First-principles data

crystal & symmetry & system & theory & result \\
\hline
NiAs-type NbS & P63/mmc & W substituting for Nb, 1 in 24 & DFT-HSE06 & D(E) averaged from about 0.4 eV below to about 0.4 eV above E$_{F}$ 0.506 states/eV per atom \\
Y$_{4}$ScP$_{5}$ & #87 & neutral Y self-interstitial, 30-atom host supercell & DFT-PBEsol & D(E) averaged from about 0.4 eV below to about 0.4 eV above E$_{F}$ 0.237 states/eV per atom \\
YMnC$_{2}$ & #194 & neutral Mn vacancy defect, 32-atom host supercell & DFT-PBEsol & D(E) averaged from about 0.4 eV below to about 0.4 eV above E$_{F}$ 0.518 states/eV per atom; spin polarization around the Fermi energy 1.28 %; net μ$_{spin}$ per cell 11.04 Bohr magnetons; largest local spin magnetic moment μ$_{spin}$ 1.817 Bohr magnetons \\
ZnPt$_{20}$Ag$_{15}$ & #8 & - & BEEF-vdW & D(E) averaged from about 0.4 eV below to about 0.4 eV above E$_{F}$ 0.784 states/eV per atom \\